PaCsO3 in Fd-3m; r2SCAN; D_calc 6.82 g/cm3; ΔE vs. competing phases -138 meV/atom; energy of cohesion 6.42 eV atom⁻¹
MnGeO4H2 in Fdd2; r2SCAN+U; D_calc 4.82 g/cm3; ΔE vs. competing phases 48 meV/atom